Task: estimate the vdW-DF-cx result for Ca2SrP2O8 (space group R-3m) (+2.4% uniaxial strain along [0001]).
Answer: mean electron effective mass 1.59 m_e

Task: estimate the PBE+D3(BJ) result for TeF4 (space group P212121).
Answer: mean electron effective mass 1.26 m_e

Q: What does DFT-LDA give for Hf2SnSiO8 (space group #35)?
A: The mean electron effective mass is 0.44 m_e.

Task: estimate the r2SCAN meta-GGA result for MgCdZn2O4 (space group #25) (-1% biaxial strain parallel to (100)).
Answer: mean electron effective mass 0.22 m_e

Q: What does DFT (PBEsol) give for KLiBi2O6 (space group #146)?
A: The mean electron effective mass is 0.98 m_e.

Task: estimate the r2SCAN meta-GGA result for ScInN2 (space group P-3m1).
Answer: mean electron effective mass 0.45 m_e

Task: estimate the GLLB-SC result for HfSnS4 (space group #164) (under 0.5 GPa).
Answer: mean electron effective mass 0.47 m_e

Q: What does DFT (PBE) give for Ba4InNbO8 (space group #12) (+3% (100) biaxial strain, out-of-plane dimension fixed) (remark: doubtful)?
A: The mean electron effective mass is 2.16 m_e.